Simulation summary

[HSE06 hybrid DFT] Cu₃AsS₄ (P4̄3m), Ir atom occupying a Cu lattice site (Ir_{Cu}), 1 in 12 (remark: doubtful: it includes the strain energy of another functional's geometry): substitution energy = 1.45 eV
[SevenNet-l3i5 (machine-learned potential)] InGa₂AlAs₄ (P4̄2m), Sn atom occupying an In lattice site (Sn_{In}), 1 in 4: substitution energy = 0.45 eV
[r2SCAN+SOC] PdNi₄In (F4̄3m), Al atom occupying an In lattice site (Al_{In}), 1 in 4: substitution energy = -0.58 eV
[r2SCAN+SOC] Hf₄Nb₂Al₃C₃ (C2/c), Zn atom occupying an Al lattice site (Zn_{Al}) (site 2 of 2), 1 in 6 (remark: doubtful: it includes the strain energy of another functional's geometry): substitution energy = 0.58 eV
[HSE06 hybrid DFT] rock-salt zirconium(IV) carbide (Fm3̄m), Sc atom occupying a Zr lattice site (Sc_{Zr}), 1 in 16 (remark: doubtful: it includes the strain energy of another functional's geometry): substitution energy = 1.22 eV
[PET-OMat-S (machine-learned potential)] Pt₂Si (diplatinum silicide) (P31m), Ir atom occupying a Pt lattice site (Ir_{Pt}) (11-fold site), 1 in 18: substitution energy = 0.51 eV
[vdW-DF3-opt1] La₉AlSn₂ (P4/mmm), As atom occupying a Sn lattice site (As_{Sn}), 1 in 4 (remark: doubtful: it includes the strain energy of another functional's geometry): substitution energy = -0.32 eV
[DFT (PBEsol)] InAl₃AsSb₃ (Amm2), Ge atom occupying an Al lattice site (Ge_{Al}) (next to 1 As and 3 Sb), 1 in 12 (remark: doubtful): substitution energy = 1.10 eV